When the complex formed by Sn on the Hf site and Si on the Hf site ($\mathrm{Sn_{Hf}}$–$\mathrm{Si_{Hf}}$) in monoclinic hafnium dioxide (ground-state structure at each charge state q) is calculated with DD-r²SCAN (remark: not checked against measurements), the relaxation volume (charge +1, Fermi level at the valence band top) is 2.7 Å³ and the relaxation volume (charge +1, Fermi level at the conduction band bottom) is 4.0 Å³.

We ran r²SCAN+rVV10 on a loss peak (mostly the Si-O stretch of O bonded to Hf and Si) in the infrared difference spectrum (after less before, reacting groups only, field normal to the surface, 20 cm-1 line width) of the step O-HfCl3* + MeOH → O-HfCl2(OMe)* + HCl (earlier: HfCl4 binds at O-H and loses Cl as HCl) on α-cristobalite SiO2(101) with 4.9 single silanols per nm² (1.6 nm² cell) (remark: such values missed their lab check in r2SCAN+rVV10; the product may have lower forms) and found that its harmonic wavenumber is 1027 cm-1.

When Pd on Al's site in alpha-Al2O3 in R-3c (charge 0, spin 1/2, about C1 symmetry, nucleus: O with 3 Al at 1.83 to 1.97 Å and 1 Pd at 1.98 Å, 1.98 Å from the atom with the most spin) is calculated with DD-PBE0 on HSE06 geometries, the isotropic ¹⁷O hyperfine coupling a is -13.3 MHz, the axial ¹⁷O hyperfine coupling b (A∥ = a + 2b) is -3.37 MHz, the quadrupole coupling eQVzz/h of ¹⁷O is -4.77 MHz and the net spin on the atom (in its Voronoi cell) is 0.013 electrons.

When an O atom (bonded to 2 Ga and 2 Zn; 3.24 Å from the defect) at interstitial H (charge +1; as a hydroxyl; nearest metals Zn at 2.3 Å, Ga at 2.4 Å, Zn at 2.8 Å, Ga at 3.0 Å and Ga at 3.1 Å) in gallium zinc oxide (amorphous, 2 Ga per 1 Zn) is calculated with r2SCAN (remark: such values missed their lab check; a learned potential made the glass), the quadrupole coupling C_Q of ¹⁷O is 2.71 MHz and the field-gradient asymmetry η is 0.66.

We ran r²SCAN on r²SCAN+rVV10 geometries on a C atom (bonded to 2 O and C) of intact adsorbed acetic acid on a-Ta$_{2}$O$_{5}$ functionalized with OH at 4.7 groups/nm² (adsorption density 0.79 nm⁻²) (remark: one small patch, and a learned potential made the glass; the surface is metastable, as it has a lower form; at best metastable, as a reacted form is lower) and found that its Bader charge of C (ground state) is 1.61 e.

We ran r²SCAN+rVV10 on a loss peak (mostly the O-H stretch of OH bonded to two Zn) in the infrared difference spectrum (after less before, reacting groups only, field normal to the surface, 20 cm-1 line width) of the step O-H* + TiCl4 → O-TiCl3* + HCl on amorphous InGaZnO4 with 6.9 OH per nm² (1.2 nm² cell) (remark: not checked against measurements; one small patch, and a learned potential made the glass; the product may have lower forms) and found that its infrared intensity lost (per cell, as that of one line of the same height) is 21 km/mol.

We ran r²SCAN+rVV10//rev-vdW-DF2 on the reaction Co(acac)3(g) + 2 SiHCl3(g) + 21/2 H2(g) → CoSi2(s) + 2 CH3CCH(g) + 9/2 C2H4(g) + 6 HCl(g) + 6 H2O(g) (acac: acetylacetonate) (remark: this method missed its lab check, putting depositions too far uphill) and found that its electronic reaction energy is 8.15 eV, its reaction free energy with each gas at 1 bar (200 °C) is 4.00 eV, its reaction free energy with each gas at 1 bar (300 °C) is 2.96 eV and its reaction free energy with each gas at 1 bar (400 °C) is 1.97 eV.

We ran HISS on the complex formed by H at an interstitial site and a Ga monovacancy ($\mathrm{H_{i}}$–$\mathrm{V_{Ga}}$) in beta-gallia (Ga site with 4 O ligands, mean bond length 1.84 Å, net spin moment 1 μB when the charge is -1 and 0 μB when it is -2, metastable geometry at charge -1) (remark: such values missed their lab check) and found that its relaxation energy (charge -1, from the geometry of charge -2) is 1.43 eV, its Huang Rhys factor (charge -1, from the geometry of charge -2) is 35, its effective phonon energy (charge -1, along the -1/-2 configuration coordinate) is 36 meV, its relaxation energy (charge -2, from the geometry of charge -1) is 1.53 eV, its Huang Rhys factor (charge -2, from the geometry of charge -1) is 34 and its effective phonon energy (charge -2, along the -1/-2 configuration coordinate) is 40 meV.

When the Ar-doped (10$\bar{1}$1)[1$\bar{2}$10] symmetric tilt GB in hcp Ru (Ru substitutional site, 1.9 Å off the boundary plane, 1 solute/0.66 nm²) is calculated with r2SCAN (remark: this method missed its lab check), the segregation energy from a substitutional site in bulk Ru (negative if bound) is -0.43 eV.

We ran LAK on r²SCAN geometries on an In atom (bonded to 4 O; to 5 O without the defect; 2.75 Å from the defect) at two interstitial H from a split H2 (charge 0; as one H on metal and a hydroxyl; the metals nearest to either H are In at 1.8 Å, Ga at 2.6 Å, In at 2.7 Å, In at 2.7 Å and In at 2.8 Å) in indium gallium oxide (amorphous, 2 In per 1 Ga) (remark: such values missed their lab check, which had only other elements; a learned potential made the glass) and found that its quadrupole coupling C_Q of ¹¹⁵In is -294 MHz.

When Zn on Hf's site near the interface of amorphous HfO2 on amorphous In3GaZn2O8 (2.5 Å into the amorphous HfO2 from interface 2, at a site bonded to 7 O) is calculated with HISS (remark: one site in one model; includes a wider rearrangement of the stack; involves a charge at which the stack's own anions bond to each other; the same calculation in HSE06 missed its lab check), the effective correlation energy U (charge -1) is -1.39 eV.

We ran PBEsol ΔSCF on r²SCAN+rVV10 geometries on a surface N atom (bonded to 2 Si, and to C of the adsorbate; 0.3 Å below the adsorbate-free surface's top heavy atom) beside intact adsorbed RuCp2 on bare β-Si3N4(0001) (coverage 0.67 per nm²) (remark: its lab check passed, but had no case like this; the surface is metastable, as it has a lower form; partly dissociated, with a bond stretched by over 18%) and found that its core-level N 1s binding energy (from the vacuum level of the adsorbate-free surface, calibrated to one measured line) is 403.08 eV and its core-level N 1s binding-energy shift (relative to the substrate's own line) is 0.27 eV.

When the complex formed by Li at an interstitial site and P on the N site ($\mathrm{Li_{i}}$–$\mathrm{P_{N}}$) in wurtzite gallium(III) nitride in P6$_{3}$mc (charge +1, atom: Li with 3 N at 1.98 to 1.99 Å, 6 Ga at 2.34 to 2.45 Å and 1 P at 2.54 Å, part of the defect) is calculated with r²SCAN ΔSCF (remark: such values missed their lab check, which had only other elements), the core-level Li 1s binding-energy shift (relative to Li on Ga's site at charge -2) is 3.85 eV, the initial-state part of the Li 1s shift (relative to Li on Ga's site at charge -2) is 4.34 eV and the final-state (screening) part of the Li 1s shift (relative to Li on Ga's site at charge -2) is -0.49 eV.

When B in place of one Ti atom 3.1 Å below the Si/Ti-terminated TiSi(210) surface (axes b < c < a, B relaxes off the site) is calculated with RPBE on rescaled rev-vdW-DF2 geometries (remark: the same calculation in rev-vdW-DF2 missed its lab check on pure metals; metastable, as the impurity lies lower away from the site), the substitution energy (B taken from gaseous BH3 minus 3/2 H2, Ti returned to solid Ti) is 3.54 eV and the segregation energy (from the like site 5.1 Å deep, negative if this site is favored) is 0.63 eV.

We ran r²SCAN+rVV10 on the etch step *TaOF + *F → TaOF2(g) (the Ta is an adatom, and takes F from the terrace) on Ta(110) with 7.3 F per nm² on its terrace (1.23 nm² cell) (remark: the open-shell product is less sure) and found that its zero-point correction to the reaction energy (to the separated products) is -0.03 eV.

We ran r2SCAN on the complex formed by N on the O site and N on the O site ($\mathrm{N_{O}}$–$\mathrm{N_{O}}$) in cubic yttrium(III) oxide in Ia$\bar{3}$ (ground-state structure at each charge state q) (remark: not checked against measurements) and found that its transition level above valence band (+3/+2) is 0.81 eV, its pressure coefficient of the transition level's height above the valence band (+3/+2) is -34 meV/GPa and its pressure coefficient of the transition level's depth below the conduction band (+3/+2) is 61 meV/GPa.

We ran r²SCAN+rVV10//rev-vdW-DF2 on SiH(CH$_{3}$)$_{3}$ adsorbed on Ir(111) precovered with 2.5 Me-amd per nm² (1.61 nm² cell, Me-amd: N,N'-dimethylacetamidinate) (remark: the same calculation in rev-vdW-DF2 missed its lab check on clean surfaces) and found that its adsorption energy (negative if bound) is -0.65 eV.

We ran DD-PBE0 on HSE06 geometries on N on O's site next to N on O's site in hexagonal La2O3 in P-3m1 (charge -1, spin 1/2, on the O site with 6 La at a mean 2.73 Å and the O site with 4 La at a mean 2.39 Å, about Cs symmetry, nucleus: La with 6 O at 2.37 to 2.80 Å and 1 N at 2.74 Å, 2.74 Å from the atom with the most spin) (remark: this charge is never the stable one) and found that its net spin on the atom (in its Voronoi cell) is -0.005 electrons.

When the complex formed by a C interstitial and a C-on-Si antisite defect ($\mathrm{C_{i}}$–$\mathrm{C_{Si}}$) in 4H-carborundum (4H polytype, charge +1, spin 1/2, on the quasi-cubic site of Si, about Cs symmetry, nucleus: Si with 4 C at 1.87 to 1.89 Å, 2.75 Å from the atom with the most spin, mean of 2 alike) is calculated with HSE06 (remark: the isotropic part lacks core polarization), the principal ²⁹Si hyperfine value (smallest in size) is -53.1 MHz, the principal ²⁹Si hyperfine value (middle in size) is -53.7 MHz and the principal ²⁹Si hyperfine value (largest in size) is -68.3 MHz.

We ran RPBE + transition-state theory with r²SCAN vibrations on Al$_{3}$Hf in I4/mmm (D0_22 structure, 0.2 at.% excess Hf) (remark: the same calculation in r2SCAN missed its lab check on diffusion in compounds; a lower path may exist) and found that its Arrhenius activation energy at 300 °C of the net-transport (not tracer) diffusivity of whole formula units (along c) is 3.01 eV, its log10 of the net-transport (not tracer) diffusivity of whole formula units in cm²/s at 100 °C (along c) is -42.8, its log10 of the net-transport (not tracer) diffusivity of whole formula units in cm²/s at 300 °C (along c) is -28.6 and its log10 of the net-transport (not tracer) diffusivity of whole formula units in cm²/s at 400 °C (along c) is -24.7.

When interstitial Cl in zinc-blende GaAs in F-43m (in the lowest form on its migration path) is calculated with PBEsol (remark: the same calculation in r2SCAN missed its lab check), the relaxation volume (charge -1, Fermi level at the valence band top) is 25.0 Å³ and the relaxation volume (charge -1, Fermi level at the conduction band bottom) is 7.9 Å³.

We ran r²SCAN+rVV10 on (Sc, P) co-doped anatase TiO$_{2}$ (1 Sc_Ti + 1 P_Ti in 16 f.u.) (lowest in energy of the arrangements tried, cell shape and volume relaxed, space group P1) (remark: not checked against measurements) and found that its share of O in the valence band edge is 0.96 and its share of Ti in the conduction band edge is 0.97.

When intergranular diffusion of carbon along the Σ5(210)[001] symmetrical tilt boundary of bcc molybdenum is calculated with RPBE (remark: the same calculation in r2SCAN missed its lab check), the segregation energy from its most stable site in bulk Mo (negative if bound) is -2.10 eV.

When the gas-phase abstraction Ti(N(CH3)2)2Cl2 + NH2 → Ti(CH3NCH2)(N(CH3)2)Cl2 + NH3 is calculated with ωB97M-V//ωB97X-D3(BJ) (remark: this method missed its lab check on activation energies), the activation enthalpy at 298 K (from separated reactants, doublet path) is 3.4 kJ/mol.